DFT results

Ca$_{10}$V$_6$O$_{25}$ (No. 174) by HSE => theoretical band gap E$_g$ 3.78 eV
SmGdV2O8 (I-4m2) by HSE (remark: 4f levels left out) => theoretical band gap E$_g$ 4.48 eV
Ba$_3$LaSn$_2$O$_9$ (No. 164) by HSE => theoretical band gap E$_g$ 0.00 eV
VS$_3$ (No. 11) by HSE => theoretical band gap E$_g$ 1.54 eV
Tl$_2$Ge$_2$S$_5$ (No. 15) by HSE => theoretical band gap E$_g$ 2.77 eV; vs observed: Tl2Ge2S5 (phase not stated): band gap = 2.6 eV
C10H16N6NiO6 (P21/c) by HSE => theoretical band gap E$_g$ 3.05 eV
La$_2$GeWO$_8$ (No. 82) by HSE => theoretical band gap E$_g$ 4.64 eV
LaMgPt$_2$P$_2$ (No. 164) by r²SCAN => theoretical band gap E$_g$ 0.00 eV